Mo self-diffusion along the coincidence interface of Mo(110) with two sheets of graphene, matched at 16:22 surface cells, rotated by 6.2°, graphene strained by -0.1% and -2.6% | rev-vdW-DF2 (remark: the same calculation in r2SCAN missed its lab check; an idealized interface) | E$_m$^vac along [-111] for Mo: 1.57 eV | E$_m$^vac along [1-12] for Mo: 1.57 eV | E$_m$(Mo_i) along [-111], self-interstitial: 0.76 eV | E$_m$(Mo_i) along [1-12], self-interstitial: 0.76 eV